| Formula | Space group | System | Method | Remark | Result |
|---|---|---|---|---|---|
| gas-phase dissociative ionization e⁻ + Y(vinyl)Cl2 → Y(vinyl)Cl + Cl⁺ + 2 e⁻ | - | - | B2GP-PLYP-D3(BJ)//ωB97X-D3(BJ) | not checked against measurements | thermochemical threshold energy at 0 K 18.24 eV |
| Rh | Fm-3m | niobium at a substitutional site | PBEsol + defect scattering theory | - | residual resistivity in the dilute limit 2.31 μΩ cm per at.% |
| [Ru(NH3)3(H2O)3]³⁺(aq) ⇌ [Ru(NH3)3(OH)(H2O)2]²⁺(aq) + H⁺(aq) | - | - | ωB97M-V/SMD//B3LYP-D4 with 12 explicit outer waters | this method missed its lab check; the method's mean absolute error on like measurements is 1.6 log units | pKa at 25 °C 1.2; standard Gibbs energy of reaction at 25 °C 6.8 kJ/mol |
| bare Mo(110) | - | reaction MoO2Br2 → MoO2Br* + Br* at a full inhibitor layer of acetic acid (bound by AcOH → C2H3O* + O* + ½ H2; 3.9 per nm²), less one molecule per cell,, 1.54 nm² cell | r2SCAN+rVV10 | not checked against measurements; an unconfirmed saddle | transition-state energy (relative to the separated reactants) -2.53 eV; activation barrier (from the adsorbed state) 0.59 eV |
| AlCl(ads) on Al3Sc(111), mixed Al–Sc termination | - | lateral cell area: 1.16 nm² | optB88-vdW//rev-vdW-DF2 | not checked against measurements; lies above a mixture of thinner and denser layers in rev-vdW-DF2 | mean adsorption energy per adsorbate (negative if bound) (8.6 per nm²) -1.91 eV |
| wurtzite-structure AlN containing 25 at.% calcium and 25 at.% silicon relative to total cations | - | fully relaxed, single Al24Ca12Si12N48 SQS | r2SCAN+rVV10 | - | volume per cation site 23.04 Å³; c/a ratio 1.567; mean internal parameter u 0.3890 |
| amorphous oxide with a metal composition of In:Ga:Zn = 1:3:6 | - | Ga atom (bonded to 4 O at 1.84 to 1.90 Å), undefected host, quenched structure no. 3 | HSE06 on r2SCAN geometries | such values missed their lab check; a learned potential made the glass | quadrupole coupling C_Q of ⁷¹Ga 7.8 MHz |
| polar o-ZrO2 with 6.25% of the cations replaced by Y and 1.56% of the O sites left vacant as compensation | - | (111) film, +2% biaxial strain, Zr30Y2O63 SQS cell, single domain, axis 1 = long axis, axis 3 ∥ P (fluorite reference) | PBEsol | not checked against measurements | elastic constant C44 69 GPa; elastic constant C55 49 GPa; elastic constant C66 84 GPa |
| non-crystalline In-Zn oxide of metal composition In:Zn = 1:2 | - | O atom (bonded to 1 In and 3 Zn at 1.99 to 2.15 Å), undefected host, quenched structure no. 2 | LAK on r2SCAN geometries | such values missed their lab check; a learned potential made the glass | quadrupole coupling C_Q of ¹⁷O 2.61 MHz |
| otherwise H-saturated Si(001)(2×1) | - | reaction SiH3CH3(g) → SiH2CH3* + H* (dissociative adsorption) at the two atoms of one dimer (bare Si and bare Si), lateral cell area of 2.36 nm² | r2SCAN+rVV10 | - | zero-point correction to the activation barrier (from the adsorbed state) -0.01 eV; zero-point correction to the transition-state energy (relative to the separated reactants) 0.02 eV; zero-point correction to the adsorption energy before reaction 0.03 eV; zero-point correction to the reaction energy (from the separated reactants to the product) 0.05 eV |
| Ir(CH2CHCH2)(CH2CCH2)* decomposition to Ir(CH2CHCH2)* + CH2CCH2* on an Si-terminated IrSi(011) slab with axes labelled so that b < a < c | - | - | r2SCAN+rVV10//rev-vdW-DF2 | this method puts whole depositions too far uphill | reaction energy (each species adsorbed separately) 0.24 eV |
| amorphous hydrogenated carbon (a-C:H) containing 36 at.% hydrogen (C96H54 model) | - | one He atom, at the bottleneck of one cell, 23-membered C ring, centered 1.66 Å from the nearest atom of the unperturbed glass, shortest contact He–H 1.74 Å | transition-state theory on r2SCAN+rVV10 | not checked against measurements; the glass is a bond-switching model; uncertain by an order of magnitude or more; a real film may be far more permeable | log10 of the permeability in mol/(m s Pa) (that cell's, dilute gas, 25 °C) -22.4; log10 of the permeability in mol/(m s Pa) (that cell's, dilute gas, 200 °C) -19.0; log10 of the permeability in mol/(m s Pa) (that cell's, dilute gas, 400 °C) -17.3 |